First-principles data

gas-phase dissociative electron attachment e⁻ + Sc(vinyl)Cl2 → Sc(vinyl)Cl + Cl⁻
functional: r²SCAN-D4//ωB97X-D3(BJ)
remark: not checked against measurements
0 K thermochemical threshold energy: 1.77 eV

gas-phase dissociative ionization e⁻ + GaBr3(SMe2) → GaBr2(SMe2) + Br⁺ + 2 e⁻
functional: PBE0-D3(BJ)//ωB97X-D3(BJ)
remark: not checked against measurements
0 K thermochemical threshold energy: 15.48 eV